{"formula": "CuNi", "sg": "P-3m1, No. 164", "case": "(2,2) superlattice", "xc": "PBEsol+DMFT", "maximum PM-phase persistent d-shell moment [Bohr magnetons]": 0.283, "largest equal-time local magnetic moment of any d shell [Bohr magnetons]": 1.018, "ratio of the quasiparticle effective mass to the band mass": 2.113}
{"formula": "Pt2Rh2CuAl3", "sg": "Pmmm, No. 47", "case": "(1,1) superlattice", "xc": "DFT (PBEsol)", "density of states within about 0.4 eV of the Fermi energy [states/eV per atom]": 0.284}
{"formula": "ordered Nb2Se1.5S1.5", "sg": "P-1, No. 2", "case": "(2,2) superlattice", "xc": "r2SCAN meta-GGA", "remark": "doubtful: the cells may differ in a second way, such as a distortion that only some of them made, so their differences needn't come from the stated change", "density of states within about 0.4 eV of the Fermi energy [states/eV per atom]": 0.429}
{"formula": "SrMgCu2", "sg": "P4/mmm, No. 123", "xc": "DFT (PBEsol)", "density of states within about 0.4 eV of the Fermi energy [states/eV per atom]": 0.449}